DFT results

Crystal  Symmetry  System  Method  Work function φ [eV]
AgCu$_{9}$  Cmmm  (100) surface, 7.3 Å thick  DFT (PBEsol)  4.63